Computed values

- trigonal CrF6KSr [P31c]: r2SCAN+U computed smallest valence-to-conduction band separation at the same k-point 4.31 eV